Crystal, Symmetry, Case, Method, Result
Sc2TaNbO8, P2, -, PBEsol, shortest Ta–neighbor distance in the first coordination shell 1.900 Å; longest Ta bond length in the first coordination shell 2.128 Å
BiNiO₃ (bismuth nickel oxide), P4mm, at 6 gigapascals, PBEsol, average volume per atom 10.8 Å³ per atom